compound, space group, case, method, result
Ta3Nb4VN8, Cm, (001)-plane biaxial strain: +2.4%, SevenNet-l3i5 (machine-learned potential), E(ε) − E(0) 22.58 meV per atom; ⟨σ∥⟩ (tension positive) 13.31 GPa
PtSSe, -, "2D form, -3% in-plane biaxial strain", MACE-MPA-0 (machine-learned potential), E(ε) − E(0) 19.68 meV per atom; mean in-plane stress (σxx + σyy)/2 (negative in compression) -2.925 N/m
WS2, -, "2D form, +0.8% in-plane biaxial strain", DFT (r2SCAN), E(ε) − E(0) 2.080 meV per atom; mean in-plane stress (σxx + σyy)/2 (negative in compression) 1.486 N/m
Ta2AsP, Imm2, +4.5% [010] uniaxial strain, MACE-MPA-0 (machine-learned potential), E(ε) − E(0) 27.10 meV per atom; tension-positive uniaxial stress 11.89 GPa
CdHgSSe, R3m, "-3% biaxial strain in the (0001) plane, other dimensions held", PET-MAD-S 1.6 (machine-learned potential), E(ε) − E(0) 19.49 meV per atom; ⟨σ∥⟩ (tension positive) -3.987 GPa
Ge9SnSi2, Cm, "+4.5% strain along the [010] axis, no transverse cell relaxation", DFT (r2SCAN), E(ε) − E(0) 19.09 meV per atom; tension-positive uniaxial stress 5.852 GPa
Sr2HfTiO6, P4/mmm, -1.2% [001] uniaxial strain, MACE-MPA-0+D3(BJ) (machine-learned potential), E(ε) − E(0) 1.856 meV per atom; tension-positive uniaxial stress -3.887 GPa
In2GaAsSb2, P3m1, +1% [1-100] uniaxial strain, PET-OMat-S (machine-learned potential), E(ε) − E(0) 0.587 meV per atom; tension-positive uniaxial stress 0.579 GPa